Simulation summary

At the PBEsol level, a single ruthenium adatom at the Ti-substituted A step (square microfacet) of Ru(0001), Ti in every third edge site (remark: the adatom is metastable, as it's lower once it enters or rearranges the surface; the added element's arrangement is assumed) shows a distance to the nearest Ru atom (at the step's foot) of 2.46 Å, a Bader charge (at the step's foot) of -0.05 e and a magnitude of its Hirshfeld spin moment (at the step's foot) of 0.00 μB.